First-principles data

## clean (110) surface of tungsten, reaction Mo(C6H6)2 → C12H11Mo* + H* (by C-H scission) at a full inhibitor layer of aniline (bound by aniline → C6H6N* + ½ H2; 2.0 per nm²), less one molecule per cell,, 1.48 nm² surface unit cell, gas-phase pressure of 10 Pa
transition-state theory on rev-vdW-DF2//r2SCAN+rVV10 results
remark: not checked against measurements; a structure isn't fully relaxed; an unconfirmed saddle; with estimated vibrations
log10 of the net rate per site in s⁻¹, ignoring competing reactions (150 °C): 4.2
log10 of the net rate per site in s⁻¹, ignoring competing reactions (250 °C): 4.2
log10 of the net rate per site in s⁻¹, ignoring competing reactions (350 °C): 4.1

## a-SiO2 with an OH site density of 4.1 sites/nm², reaction O-H* + MoF6 → O-MoF5* + HF at a full inhibitor layer of bis(dimethylamino)dimethylsilane (bound by SiMe2(NMe2)2 + H* → SiC4H12N* + C2H7N; 2.1 per nm²), less one molecule per cell,, 1.45 nm² surface unit cell, gas-phase pressure of 10 Pa
transition-state theory on optB88-vdW//r2SCAN+rVV10 results
remark: not checked against measurements; its electronic state is in doubt; one patch of a glass that a learned potential made; the reference layer relaxed to a lower form; the slab has a lower form; with estimated vibrations
log10 of the net rate per site in s⁻¹, ignoring competing reactions (250 °C): -4.3
log10 of the net rate per site in s⁻¹, ignoring competing reactions (400 °C): -3.2
log10 of the net rate per site in s⁻¹, ignoring competing reactions (550 °C): -2.5